{"compound": "AgTaN2", "space_group": "R-3m", "method": "PET-OMAD-S (machine-learned potential)", "ΔE_f [eV/atom]": -0.41}
{"compound": "Ga4NSb3", "space_group": "Amm2, orthorhombic", "method": "DFT (PBE)", "mass density [g/cm³]": 5.496, "avg. NN distance r_NN [Å]": 2.337, "unit-cell parameter a [Å]": 4.123, "unit-cell edge length b [Å]": 8.329, "c [Å]": 11.58, "average N-site bond length (4 nearest neighbors) [Å]": 2.161}
{"compound": "VSnTe4", "space_group": "P2/m, monoclinic", "method": "PBE+D3(BJ)", "mean density of states in a window of roughly ±0.2 eV centred on E_F [states/eV per atom]": 0.714, "spin polarisation near the Fermi level [%]": 26.78, "maximum atom-resolved spin moment [μ_B]": 1.007}
{"compound": "HfNbN2", "space_group": "C2/m, monoclinic", "method": "r2SCAN meta-GGA", "average volume per atom [Å³/atom]": 11.1}
{"compound": "ScInO3", "space_group": "R32, rhombohedral", "method": "DFT (PBEsol)", "computed energy gap [eV]": 2.89}
{"compound": "ScTaPd6", "space_group": "P4/mmm, tetragonal", "system": "uniaxial [001] strain of +1.5%", "method": "CHGNet 0.3.0 (machine-learned potential)", "average volume per atom [Å³/atom]": 15.9}
{"compound": "Ga7P6As", "space_group": "Imm2, orthorhombic", "method": "GFN1-xTB (tight binding)", "average volume per atom [Å³/atom]": 22.7}
{"compound": "Pb5STe4", "space_group": "I4/mmm", "system": "at 1 GPa", "method": "DFT (PBE)", "average volume per atom [Å³/atom]": 33.1}
{"compound": "Co3Zn3As2", "space_group": "Pmm2, orthorhombic", "system": "lattice parameters set to Pt3Zn3As2 values", "method": "DFT (PBEsol)", "net magnetic moment μ [μ_B/atom]": 0.32}
{"compound": "Nb3TaO8", "space_group": "C222, orthorhombic", "method": "r2SCAN meta-GGA", "average volume per atom [Å³/atom]": 12.0}
{"compound": "LiHTaNbO6", "space_group": "R3, rhombohedral", "method": "DFT (PBE)", "computed E_g^dir [eV]": 3.232}
{"compound": "ReO3-type WO3", "method": "r2SCAN meta-GGA", "remark": "doubtful", "shortest W nearest-neighbor distance [Å]": 1.904}
{"compound": "LaYH6O6", "space_group": "P-6, hexagonal", "system": "+2.4% (0001) biaxial strain, out-of-plane dimension fixed", "method": "r2SCAN meta-GGA", "computed energy gap [eV]": 4.17}
{"compound": "4H-SnSe2", "space_group": "P63mc, hexagonal", "method": "DFT-LDA", "bulk modulus B [GPa]": 38}
{"compound": "CrNbO4", "space_group": "I-4m2, tetragonal", "system": "+1% equibiaxial strain in (110)", "method": "HSEsol", "net magnetic moment μ [μ_B/atom]": 0.50}
{"compound": "Pb3SSe2", "space_group": "C2/m, monoclinic", "system": "+2.4% equibiaxial strain in (001)", "method": "r2SCAN meta-GGA", "computed energy gap [eV]": 0.43}